First-principles data

When Ca3CdF8 [Pm-3m] is calculated with BEEF-vdW, the volume per atom is 14 Å^3/atom.

When Zn₂Sr₃BaAs₂Sb₂ [Pm] is calculated with DFT (PBEsol), the calculated bandgap energy is 0.3 eV.

We ran WC on lanthanum silver oxide (LaAgO₃) [R-3c] and found that its electronic DOS in a window of about ±0.2 eV centered on the Fermi energy is 0.198 states/eV per atom.

We ran DD-RSH-CAM on NaBa4B3N6 [Im-3m] and found that its calculated bandgap energy is 3.9 eV.

When Zn₃HgSTe₃ [P3m1] is calculated with DFT (PBEsol), the calculated bandgap energy is 0.0 eV.

When ordered InP₀.₈₇₅As₀.₁₂₅ [F-43m] is calculated with GFN1-xTB (tight binding) (remark: without LO-TO splitting), the highest-frequency Γ mode without LO–TO splitting is 332 1/cm.

We ran r²SCAN+SOC on In₄NSb₃ [R3m] and found that its formation energy from the elements is 0.1 eV per atom.

We ran HSEsol+SOC on W₃HfC₂As₂ [P3m1] and found that its electronic DOS in a window of about ±0.2 eV centered on the Fermi energy is 0.366 states/eV per atom.

When ZrVAl₂ intermetallic [P4/mmm] is calculated with r2SCAN meta-GGA (remark: doubtful), the Fermi velocity averaged over the Fermi surface is 3.907 10⁵ m/s.

When SnSc₆Si₂Te₃ [C2/m] is calculated with OFR2, the formation energy from the elements is -1.0 eV per atom.

When magnesium gallium telluride (MgGa₂Te₄) [P-42m] is calculated with MS2, the formation energy from the elements is -0.5 eV per atom.

When Sc₄HfTiIr₆ intermetallic [C2/m] (biaxially strained by +1% in the (100) plane) is calculated with r2SCAN meta-GGA, the volume per atom is 17 Å^3/atom.

When AuSnBi intermetallic [P3m1] is calculated with r2SCAN meta-GGA, the B_0 is 40 GPa.

When magnesium cadmium mercury sulfide (MgCdHgS₃) [P-4m2] is calculated with DFT (PBEsol), the lowest Γ-point phonon frequency excluding acoustic modes (imaginary reported as negative) is 24.52 1/cm.

When copper cadmium aluminum sulfide (CuCdAlS₃) [Cm] is calculated with SOGGA (remark: doubtful), the directional harmonic mean hole mass ⟨1/m_h*⟩⁻¹ is 0.446 m₀.

When barium gallium silicide (BaGaSi) [P-6m2] is calculated with PET-OMAD-S (machine-learned potential), the highest Γ-point phonon frequency of the simulation cell is 339.1 1/cm.